compound; symmetry; functional; remark; result
Sn₄InAg₂Au; No. 164; MACE-MPA-0 (machine-learned potential); -; "shear modulus (Hill average) 9.41 GPa; Young's modulus (Hill average) 26.57 GPa; elastic constant C11 60.50 GPa; elastic constant C12 50.52 GPa; elastic constant C13 40.88 GPa; elastic constant C33 67.87 GPa"
SnLi₃Sr₄; No. 25; PET-OMat-S (machine-learned potential); -; "shear modulus (Hill average) 8.16 GPa; Young's modulus (Hill average) 20.96 GPa; Poisson's ratio (Hill average) 0.284; longitudinal speed of sound in a polycrystal 3.146 km/s; transverse speed of sound in a polycrystal 1.726 km/s; elastic Debye temperature 171.7 K"
Cd₆Mo; No. 225; PET-OMat-S (machine-learned potential); -; "shear modulus (Hill average) 39.52 GPa; Young's modulus (Hill average) 100.3 GPa; elastic constant C11 111.9 GPa; elastic constant C12 52.50 GPa; elastic constant C44 47.84 GPa; Poisson's ratio (Hill average) 0.269"
Ti₃S; No. 182; DFT-r2SCAN; -; "shear modulus (Hill average) 28.82 GPa; Young's modulus (Hill average) 80.36 GPa; elastic constant C11 171.3 GPa; elastic constant C12 108.7 GPa; elastic constant C13 102.2 GPa; elastic constant C33 168.8 GPa"
Zn₈Mn₃Hf; No. 156; MACE-MPA-0 (machine-learned potential); -; "shear modulus (Hill average) 45.26 GPa; Young's modulus (Hill average) 115.1 GPa; elastic constant C11 151.8 GPa; elastic constant C12 51.16 GPa; elastic constant C13 49.42 GPa; elastic constant C33 152.2 GPa"
GaMn₂AgSe₄; No. 121; PET-OMat-S (machine-learned potential); not the ground state; "shear modulus (Hill average) 15.65 GPa; Young's modulus (Hill average) 42.48 GPa; elastic constant C11 63.86 GPa; elastic constant C12 44.30 GPa; elastic constant C13 43.26 GPa; elastic constant C33 58.69 GPa"
AlZrHf; No. 194; MACE-MPA-0 (machine-learned potential); -; "shear modulus (Hill average) 58.52 GPa; Young's modulus (Hill average) 149.2 GPa; elastic constant C11 183.0 GPa; elastic constant C12 91.71 GPa; elastic constant C13 58.51 GPa; elastic constant C33 212.1 GPa"
YLaBa₈Se₁₀; No. 75; MACE-MPA-0 (machine-learned potential); -; "shear modulus (Hill average) 22.26 GPa; Young's modulus (Hill average) 56.02 GPa; elastic constant C11 83.32 GPa; elastic constant C12 22.87 GPa; elastic constant C13 14.89 GPa; elastic constant C33 76.98 GPa"
La3AsS3; P21/m; SOGGA; -; "shear modulus (Hill average) 27.15 GPa; Young's modulus (Hill average) 71.52 GPa; Poisson's ratio (Hill average) 0.317; longitudinal speed of sound in a polycrystal 4.479 km/s; transverse speed of sound in a polycrystal 2.319 km/s; elastic Debye temperature 255.7 K"
SrCoCuZn; R3m; PET-OMat-S (machine-learned potential); doubtful: the cell is unstable against strain in DFT; "shear modulus (Hill average) 25.09 GPa; Young's modulus (Hill average) 65.30 GPa; elastic constant C11 133.6 GPa; elastic constant C12 59.03 GPa; elastic constant C13 14.94 GPa; elastic constant C33 80.28 GPa"
Au2Ag3; R-3m; SevenNet-l3i5 (machine-learned potential); -; "shear modulus (Hill average) 19.17 GPa; Young's modulus (Hill average) 54.46 GPa; elastic constant C11 143.2 GPa; elastic constant C12 104.3 GPa; elastic constant C13 94.72 GPa; elastic constant C33 151.6 GPa"
Al₂MnGeO₆; No. 146; MACE-MPA-0 (machine-learned potential); -; "shear modulus (Hill average) 91.53 GPa; Young's modulus (Hill average) 238.4 GPa; elastic constant C11 366.5 GPa; elastic constant C12 168.1 GPa; elastic constant C13 108.4 GPa; elastic constant C33 322.3 GPa"